First-principles data

According to DFT (r2SCAN), monoclinic CoNi2 [Cm, no. 8] has a magnetisation of 1.22 T and a spin polarisation at Fermi level of -75 %.

At the DFT (r2SCAN) level, orthorhombic Y2Ir3Ge5 [Cmc2_1, no. 36] shows a plasma frequency of 3.42 eV, a rms Fermi velocity of 4.66 ×10⁵ m/s, a resistivity times mean free path of 20.8 ×10⁻¹⁶ Ω m², a lowest plasma frequency of 1.93 eV, a highest plasma frequency of 5.09 eV and a resistivity times mean free path along best axis of 9.92 ×10⁻¹⁶ Ω m².

At the DFT (r2SCAN) level, orthorhombic IrCuB [Fdd2, no. 43] shows a quadrupole coupling size (B) of 1.19 MHz and a highest NQR line (B) of 0.644 MHz.

At the DFT (r2SCAN) level, monoclinic Sr3CuZn3 [C2/m, no. 12] shows a plasma frequency of 2.92 eV, a rms Fermi velocity of 3.55 ×10⁵ m/s, a resistivity times mean free path of 23.4 ×10⁻¹⁶ Ω m², a lowest plasma frequency of 2.09 eV, a highest plasma frequency of 3.57 eV and a resistivity times mean free path along best axis of 17.0 ×10⁻¹⁶ Ω m².